Calculated properties

## Ti₂NbSn [P4₂/mmc], substitutional Zr impurity at the Nb site (ZrNb), 1 in 8
HSE06 results
substitutional energy: -0.1 eV

## rock-salt SrO [Fm-3m], Ti substituting for Sr, 1 in 16
r²SCAN results
net spin magnetisation per cell: 2 μB
maximum local spin moment: 1.433 μB

## MgYSn2 [I4/mmm], (100) surface, 6.8 Å film
r²SCAN results
specific surface energy: 0.7 J m-2

## InGa2Sb3 [C2221], (110) surface, 12.0 Å film
r²SCAN results
remark: doubtful: it includes the strain energy of another functional's geometry
specific surface energy: 0.4 J m-2